{"compound": "VTiC2", "space_group": "P-6m2", "method": "GGA-PBE", "density of states within about 0.2 eV of the Fermi level [states/eV per atom]": 0.368, "mean Fermi velocity [10⁵ m/s]": 4.165}
{"compound": "lithium orthotitanate", "space_group": "Cmcm, No. 63", "system": "-0.5% uniaxial deformation along [001]", "method": "PBE+U", "remark": "doubtful: the k-points may have missed a band edge, or a crossing of bands", "mean electron mass [electron masses]": 2.20}
{"compound": "Pb2TiSnO6", "space_group": "Fm-3m", "method": "GGA-PBE", "volume [Å³ per atom]": 13.2}
{"compound": "rhombohedral lanthanum ferrite", "space_group": "R-3c, No. 167", "system": "antiferromagnetic order between adjacent (0001) planes", "method": "WC", "net moment [μB per atom]": 0.00, "expt.": "LaFeO3 (orthorhombic perovskite, Pnma): saturation moment per atom = 0.0088 μB (single crystal, in a saturating field, weak ferromagnetic moment of canted antiferromagnet)"}